compound	symmetry	system	functional	result
Ni$_{12}$AlSb$_3$	P4/mmm	on the lattice of Ni12AlAs3	HSE06	calculated band gap 0.00 eV
Sc$_2$Cu$_9$Ga	P4/mmm	on the lattice of Sc2Co9Ga	r²SCAN	average nearest-neighbor distance 2.554 Å; mean bond length between the Cu site and its 12 nearest neighbours 2.598 Å
RuCu$_4$Al$_5$	C2/m	-	HSE06	mean density of states in a window of roughly ±0.2 eV centred on E$_F$ 0.275 states/eV per atom
hemusite (Cu$_6$SnMoS$_8$)	-	at 2 GPa	HSE06	calculated E$_g$^dir 1.896 eV; directionally averaged hole effective mass (harmonic mean) 0.586 mₑ